[r2SCAN] TaNi6Al in P63/mmc, hexagonal: Drude plasma energy ħΩ_p = 2.04 eV, rms Fermi velocity ⟨v_F²⟩^(1/2) = 3.38 ×10⁵ m/s, ρ0 × λ = 43.5 ×10⁻¹⁶ Ω m², ωp,min = 1.98 eV, largest principal plasma frequency = 2.16 eV, ρλ along the most favorable axis = 34.1 ×10⁻¹⁶ Ω m²
[r2SCAN] NpMoC2 in Pnma, orthorhombic: Drude plasma energy ħΩ_p = 2.23 eV, rms Fermi velocity ⟨v_F²⟩^(1/2) = 2.35 ×10⁵ m/s, ρ0 × λ = 24.9 ×10⁻¹⁶ Ω m², ωp,min = 1.55 eV, largest principal plasma frequency = 2.63 eV, ρλ along the most favorable axis = 18.4 ×10⁻¹⁶ Ω m²
[r2SCAN] ordered Mg0.7Zn0.3 in C2/m, monoclinic: Drude plasma energy ħΩ_p = 6.85 eV, rms Fermi velocity ⟨v_F²⟩^(1/2) = 10.2 ×10⁵ m/s, ρ0 × λ = 11.2 ×10⁻¹⁶ Ω m², ωp,min = 6.51 eV, largest principal plasma frequency = 7.07 eV, ρλ along the most favorable axis = 10.6 ×10⁻¹⁶ Ω m²
[r2SCAN] LaZnGa4 in P6/mmm, hexagonal: Drude plasma energy ħΩ_p = 5.11 eV, rms Fermi velocity ⟨v_F²⟩^(1/2) = 8.05 ×10⁵ m/s, ρ0 × λ = 16.0 ×10⁻¹⁶ Ω m², ωp,min = 3.63 eV, largest principal plasma frequency = 5.70 eV, ρλ along the most favorable axis = 13.1 ×10⁻¹⁶ Ω m²